First-principles data

Formula & Case & Method & Perpendicular kinetic energy E⊥ of H at 2.22 fs [eV] & Perpendicular kinetic energy E⊥ of H at 4.83 fs [eV] & Perpendicular kinetic energy E⊥ of H at 8.44 fs [eV] & Perpendicular kinetic energy E⊥ of H at 12.9 fs [eV] & Perpendicular kinetic energy E⊥ of H at 20.33 fs [eV] \\
\hline
pristine W(110) after an uptake of 7.1 H atoms nm⁻² & recoil ejection of H from the surface, kick along the outward normal to the H atom, which has 3 H-W bonds to the surface and is outermost, 0.85 nm² cell at 0 K, one trajectory after a recoil of 3.254 eV & r²SCAN molecular dynamics & 2.69 & 1.63 & 0.69 & 0.34 & 0.17 \\